1. Ir (space group Fm-3m), cleavage along a (111) plane doped with Mn at Ir sites, 3.91 Mn atoms/nm² (1 per 4 primitive surface cells), charge-neutral supercell, cleaved between atomic layers 2.22 Å apart: r2SCAN meta-GGA (remark: this method missed its lab check) change in relaxed cleavage energy per manganese atom (energy of segregation from the crystal to the cleaved surface, negative means embrittlement) -0.12 eV, relative shift of the relaxed separation work from the pure-crystal value -1.5 %